DFT results

[r2SCAN] Hf3Co2Cu (space group P4/mmm), (110) facet, 4.4 Å film: γ_surf = 1.71 J/m^2
[MACE-MPA-0 (machine-learned potential)] Ba2CuO3 (space group Immm), (100) facet, 7.5 Å film: γ_surf = 0.88 J/m^2
[LDA] CoAu3Al6 (space group P3m1), (11-20) facet, 8.5 Å film (remark: doubtful: it includes the strain energy of another functional's geometry): γ_surf = 1.31 J/m^2
[r²SCAN+rVV10] ScMnRuSi2 (space group I-4m2), (100) surface, 3.9 Å film (remark: doubtful: it includes the strain energy of another functional's geometry): γ_surf = 2.15 J/m^2